## In2BAs3 in P3m1, -0.5% uniaxial strain along [0001]
MACE-MPA-0 (machine-learned potential) results
energy relative to the unstrained cell: 0.182 meV/atom
uniaxial stress, positive in tension: -0.479 GPa

## rhombohedral Cd4 S2 Se1 Te1 in R3m, #160, -1% biaxial strain in the (0001) plane
Stillinger-Weber (force field) results
energy relative to the unstrained cell: 1.844 meV/atom
mean in-plane stress, positive in tension: -1.107 GPa

## hexagonal La$_{2}$O$_{3}$, +0.5% biaxial strain in the (0001) plane
DFT (PBE) results
energy relative to the unstrained cell: 0.501 meV/atom
mean in-plane stress, positive in tension: 1.087 GPa

## monoclinic Bi4 O12 Ti3 in C2/m, #12, +1.6% biaxial strain in the (001) plane
PET-OMat-S (machine-learned potential) results
energy relative to the unstrained cell: 3.352 meV/atom
mean in-plane stress, positive in tension: 2.399 GPa

## rhombohedral Be1 Cd3 S3 Se1 in R3m, #160, +4.5% shear strain between [1-100] and [11-20]
SevenNet-0 (machine-learned potential) results
energy relative to the unstrained cell: 3.299 meV/atom
shear stress: 0.991 GPa

## hexagonal Ge3 N8 Si3 in P-6, #174, +1.6% biaxial strain in the (0001) plane, other dimensions held
PET-OMat-S (machine-learned potential) results
energy relative to the unstrained cell: 8.629 meV/atom
mean in-plane stress, positive in tension: 7.276 GPa

## tetragonal Ba3 O9 Sn1 Ti2 in P4/mmm, #123, +1.6% uniaxial strain along [001]
rigid-ion Morse (force field) results
energy relative to the unstrained cell: 1.664 meV/atom
uniaxial stress, positive in tension: 2.479 GPa

## orthorhombic Hf1 P4 W2 Zr1 in Pmm2, #25, -2.25% biaxial strain in the (010) plane
CHGNet 0.3.0 (machine-learned potential) results
energy relative to the unstrained cell: 8.065 meV/atom
mean in-plane stress, positive in tension: -3.451 GPa

## orthorhombic Ca3 F8 Zn1 in Cmmm, #65, -1.2% biaxial strain in the (100) plane
DFT (PBEsol) results
energy relative to the unstrained cell: 2.881 meV/atom
mean in-plane stress, positive in tension: -2.296 GPa

## 1T-SnSe$_{2}$, +6.75% shear strain between [11-20] and [1-100]
MACE-MPA-0+D3(BJ) (machine-learned potential) results
energy relative to the unstrained cell: 11.05 meV/atom
shear stress: 2.034 GPa

## monoclinic C2 N3 Nb3 Zr2 in Cm, #8, +4.5% uniaxial strain along [100], other dimensions held
PET-OMAD-S (machine-learned potential) results
energy relative to the unstrained cell: 27.54 meV/atom
uniaxial stress, positive in tension: 16.80 GPa

## Hf2 S6 Ti1, 2D sheet, -1.5% biaxial strain in its plane
PET-OMat-S (machine-learned potential) results
energy relative to the unstrained cell: 5.087 meV/atom
mean in-plane stress, positive in tension: -1.516 N/m